Computed values

Within r²SCAN, Pd8Ga2Se (space group C2/m, monoclinic) is found to have a formation energy of -0.42 eV/atom.

Ca4Ir2Zn3 (space group C2/m) was studied in r²SCAN, where its formation energy equals -0.38 eV/atom.

Within r²SCAN, Ca2TeO5 (space group P21/c, monoclinic) is found to have a formation energy of -2.38 eV/atom.

Within r²SCAN, Mg3Si2As4 (space group C2/c, monoclinic) is found to have a formation energy of -0.42 eV/atom.

Within r²SCAN, CaScCu2 (space group P4/mmm, tetragonal) is found to have a formation energy of -0.14 eV/atom.

Within r2SCAN+rVV10, C10H9NO3S (space group P-1, triclinic) is found to have a formation energy of -0.19 eV/atom.

MnPaSi2O8 (space group I-4m2, tetragonal) was studied in r2SCAN+U, where its formation energy equals -2.98 eV/atom.

Ba3LaTa2O9 (space group P-3m1) was studied in r²SCAN, where its formation energy equals -3.27 eV/atom.

Ba2Y2CuPtO8 (space group Pnma, orthorhombic) was studied in r2SCAN+U, where its formation energy equals -2.64 eV/atom.

Within r2SCAN+U, Li2Ag3PuO6 (space group C2/m, monoclinic) is found to have a formation energy of -1.55 eV/atom.

Within r²SCAN, copper metaphosphate (space group C2/c, monoclinic) is found to have a formation energy of -1.94 eV/atom.

Within r²SCAN, LaScNi17 (space group R3m, rhombohedral) is found to have a formation energy of -0.12 eV/atom.

CuC5N2H5I (space group P-1) was studied in r2SCAN+rVV10, where its formation energy equals -0.06 eV/atom.

BaIrTeO6 (space group P312) was studied in r²SCAN, where its formation energy equals -1.59 eV/atom.

Within r2SCAN+rVV10, Ba6GeO2 (space group C2/m, monoclinic) is found to have a formation energy of -1.42 eV/atom.

Within r²SCAN, Sc2PdPt (space group Fm-3m, cubic) is found to have a formation energy of -1.13 eV/atom.

Within r2SCAN+rVV10, Ag3RuBr8 (space group C222) is found to have a formation energy of -0.36 eV/atom.

Within r²SCAN, K3TlSc2O6 (space group C2/m, monoclinic) is found to have a formation energy of -2.38 eV/atom.

RbEuW2O8 (space group C2/c) was studied in r²SCAN, where its formation energy equals -2.62 eV/atom.

Within r2SCAN+U, LiNi2P3O10 (space group P21/m) is found to have a formation energy of -2.25 eV/atom.

H2SO5 (space group Pbca, orthorhombic) was studied in r2SCAN+rVV10, where its formation energy equals -0.95 eV/atom.

Y3CoPd (space group C2/m, monoclinic) was studied in r²SCAN, where its formation energy equals -0.33 eV/atom.

Ca2Ni4IrGe3 (space group P-4m2) was studied in r²SCAN, where its formation energy equals -0.43 eV/atom.

Within r²SCAN, TlCuCl2F (space group I4/mcm, tetragonal) is found to have a formation energy of -1.26 eV/atom.

Within r²SCAN, SrNi4Sn12 (space group Im-3, cubic) is found to have a formation energy of -0.17 eV/atom.

Within r²SCAN, PdAl6 (space group Cmcm, orthorhombic) is found to have a formation energy of -0.18 eV/atom.

Within r²SCAN, RbSr2IrO5 (space group Immm, orthorhombic) is found to have a formation energy of -2.04 eV/atom.

GaPuO3 (space group Pnma) was studied in r2SCAN+U, where its formation energy equals -2.87 eV/atom.

Sc2TiAlO (space group P4/mmm, tetragonal) was studied in r²SCAN, where its formation energy equals -1.46 eV/atom.

Within r²SCAN, Mn (space group C2/m) is found to have a formation energy of 0.01 eV/atom. In the lab, Mn (β, P4332) shows a formation enthalpy of 2 kJ/mol (298 K).

ScMg2In (space group Amm2, orthorhombic) was studied in r²SCAN, where its formation energy equals -0.27 eV/atom.

Within r2SCAN+rVV10, Rb3Pb2PuS6 (space group C2/m) is found to have a formation energy of -1.25 eV/atom.